Computed values

We ran DD-r2SCAN on Mg on Hf's site in monoclinic HfO2 (space group P21/c) (net spin 1 μB at charge -1 and 0 μB at charge -2) (remark: one charge is never the lowest (negative U); such values missed their lab check) and found that its vertical transition energy for radiative electron capture, initial charge state -1 is 3.53 eV.
We ran DFT-r2SCAN on Ge on Si's site next to a vacancy of Si in diamond cubic Si (space group Fd-3m) (net spin 0 μB at charge 0 and 1 μB at charge -1, in a metastable form at charge -1) (remark: the spin is unsure; such energies were too low in their lab check) and found that its vertical transition energy for radiative electron capture, initial charge state 0 is 0.12 eV, its vertical photoionization energy for electron emission from charge state -1 is 0.38 eV, its vertical photoluminescence energy for hole capture at charge -1 is 0.39 eV and its vertical hole photoionization energy of the defect in charge state 0 is 0.66 eV.
We ran DFT-HSE06 on Hg at the Zr position (Hg_Zr) in m-ZrO2 (net spin 1 μB at charge +1 and 0 μB at charge 0, in a metastable form at charge +1) (remark: the host also self-traps holes; such energies were too low in their lab check) and found that its vertical photoluminescence energy for hole capture at charge 0 is 0.09 eV and its vertical hole photoionization energy of the defect in charge state +1 is 1.93 eV.
We ran DFT-r2SCAN on a vacancy–Sn defect pair (V_O–Sn_Si) in α-quartz SiO2 (net spin 0 μB at charge +2 and 1 μB at charge +1) (remark: it has rearranged away from the named sites; one charge is never the lowest (negative U); an unsure charge correction; such energies were too low in their lab check) and found that its vertical transition energy for radiative electron capture, initial charge state +2 is 2.54 eV and its vertical hole photoionization energy of the defect in charge state +2 is 4.07 eV.
We ran DD-r2SCAN on Pt on Si's site in 4H-SiC (space group P63mc) (on the hexagonal site of Si, net spin 1 μB at charge +1 and 2 μB at charge 0) (remark: the spin is unsure; such values missed their lab check) and found that its vertical transition energy for radiative electron capture, initial charge state +1 is 1.93 eV, its vertical photoionization energy for electron emission from charge state 0 is 2.52 eV, its vertical photoluminescence energy for hole capture at charge 0 is 0.98 eV and its vertical hole photoionization energy of the defect in charge state +1 is 1.57 eV.